Computed values

CdZn7Se8 in F-43m was studied in DFT-HSE06, where its calculated band-gap energy (incl. SOC) equals 2.13 eV. Within r2SCANh, SrBe8Cd7Si16As32 in I-4 is found to have a calculated band-gap energy (incl. SOC) of 1.74 eV, a mass per unit volume of 4.57 g/cm³ and a formation energy with respect to competing phases of 83 meV/atom. CaIn16O40Sr15 in P1 was studied in r2SCANh, where its calculated band-gap energy (incl. SOC) equals 2.21 eV, its mass per unit volume equals 5.74 g/cm³ and its formation energy with respect to competing phases equals 52 meV/atom. Ba24Bi15O64P in R3m was studied in DFT-HSE06, where its calculated band-gap energy (incl. SOC) equals 2.85 eV. Zr24W7MoN48 in Cm was studied in DFT-HSE06, where its calculated band-gap energy (incl. SOC) equals 2.57 eV. Within DFT-HSE06, CaHf15O31 in P1 is found to have a calculated band-gap energy (incl. SOC) of 4.90 eV. Al27As17Cu9SbSe18 in Pmm2 was studied in r2SCANh, where its calculated band-gap energy (incl. SOC) equals 1.94 eV, its mass per unit volume equals 4.25 g/cm³ and its formation energy with respect to competing phases equals 17 meV/atom. HfO28Sn4Ti3Y8 in P2/m was studied in r2SCANh, where its calculated band-gap energy (incl. SOC) equals 4.34 eV, its mass per unit volume equals 6.00 g/cm³ and its formation energy with respect to competing phases equals 13 meV/atom. Within DFT-HSE06, Ca15CdAl24O52 in R3m is found to have a calculated band-gap energy (incl. SOC) of 5.35 eV. Within DFT-HSE06, Al5La2O24Sr6Ta3 in R-3m is found to have a calculated band-gap energy (incl. SOC) of 5.02 eV, a mass per unit volume of 6.71 g/cm³ and a formation energy with respect to competing phases of 10 meV/atom. Ba8In8O19 in Cm was studied in DFT-HSE06, where its calculated band-gap energy (incl. SOC) equals 2.54 eV, its mass per unit volume equals 6.36 g/cm³ and its formation energy with respect to competing phases equals 17 meV/atom. Within r2SCANh, CdO32Sn15Ti8 in Cm is found to have a calculated band-gap energy (incl. SOC) of 1.85 eV, a mass per unit volume of 5.49 g/cm³ and a formation energy with respect to competing phases of 47 meV/atom. Within B3LYP, ordered Au2Te0.0625S0.9375 in P-43m is found to have a calculated band-gap energy (incl. SOC) of 2.90 eV, a mass per unit volume of 8.91 g/cm³ and a formation energy with respect to competing phases of 5 meV/atom. Ga35InSe36 in P3m1 was studied in HSE06+D3, where its calculated band-gap energy (incl. SOC) equals 1.73 eV, its mass per unit volume equals 5.24 g/cm³ and its formation energy with respect to competing phases equals 2 meV/atom. Within B3LYP, Al26InP27 in F-43m is found to have a calculated band-gap energy (incl. SOC) of 2.95 eV, a mass per unit volume of 2.40 g/cm³ and a formation energy with respect to competing phases of 4 meV/atom. AlBi6O36Y17 in P1 was studied in r2SCANh, where its calculated band-gap energy (incl. SOC) equals 3.32 eV and its mass per unit volume equals 6.12 g/cm³. Within r2SCANh, Cu16Ge7S32SiZn8 in P-42m is found to have a calculated band-gap energy (incl. SOC) of 1.58 eV, a mass per unit volume of 4.36 g/cm³ and a formation energy with respect to competing phases of 4 meV/atom. Within r2SCANh, O24Pb7SrTi4Zr4 in Fmm2 is found to have a calculated band-gap energy (incl. SOC) of 3.30 eV, a mass per unit volume of 7.67 g/cm³ and a formation energy with respect to competing phases of 39 meV/atom. Cu8Ge8N8O7S in Cm was studied in r2SCANh, where its calculated band-gap energy (incl. SOC) equals 2.07 eV, its mass per unit volume equals 5.19 g/cm³ and its formation energy with respect to competing phases equals 113 meV/atom. LuAl7C32N16H32Br24 in C2 was studied in DFT-HSE06, where its calculated band-gap energy (incl. SOC) equals 3.49 eV. Within r2SCANh, Cd15Mg8S24Sr in P1 is found to have a calculated band-gap energy (incl. SOC) of 3.04 eV, a mass per unit volume of 3.83 g/cm³ and a formation energy with respect to competing phases of 26 meV/atom. Within DFT-HSE06, NbO56V15Zr8 in R3 is found to have a calculated band-gap energy (incl. SOC) of 4.05 eV. Within r2SCANh, Bi7GaIn8O24 in P1 is found to have a calculated band-gap energy (incl. SOC) of 3.48 eV, a mass per unit volume of 8.51 g/cm³ and a formation energy with respect to competing phases of 70 meV/atom. Within DFT-HSE06, Ca4Ge4O20Ti3Zr in P-1 is found to have a calculated band-gap energy (incl. SOC) of 4.64 eV. Within DFT-HSE06, O64SbV15Zn24 in Cm is found to have a calculated band-gap energy (incl. SOC) of 4.32 eV. Tl24SrHg7Br40 in I-4m2 was studied in HSEsol, where its calculated band-gap energy (incl. SOC) equals 2.43 eV, its mass per unit volume equals 6.92 g/cm³ and its formation energy with respect to competing phases equals 33 meV/atom. Within DFT-HSE06, As7F48N8S16Ta in C2/m is found to have a calculated band-gap energy (incl. SOC) of 3.34 eV. Within DFT-HSE06, Ba7CaN24W8 in P1 is found to have a calculated band-gap energy (incl. SOC) of 2.30 eV, a mass per unit volume of 7.08 g/cm³ and a formation energy with respect to competing phases of 80 meV/atom. Within r2SCANh, Ba8Ca8La8Bi7SbO48 in C2/m is found to have a calculated band-gap energy (incl. SOC) of 3.67 eV, a mass per unit volume of 6.66 g/cm³ and a formation energy with respect to competing phases of 9 meV/atom. Within DFT-HSE06, F8O24S7SeTl8 in Cm is found to have a calculated band-gap energy (incl. SOC) of 5.36 eV, a mass per unit volume of 4.83 g/cm³ and a formation energy with respect to competing phases of 4 meV/atom. Within HSE06+D3, AsF48N15S16 in Cm is found to have a calculated band-gap energy (incl. SOC) of 4.39 eV, a mass per unit volume of 2.19 g/cm³ and a formation energy with respect to competing phases of 510 meV/atom. AsNa16Rb8Sb7Se32 in I-42m was studied in HSEsol, where its calculated band-gap energy (incl. SOC) equals 2.45 eV, its mass per unit volume equals 3.74 g/cm³ and its formation energy with respect to competing phases equals 2 meV/atom.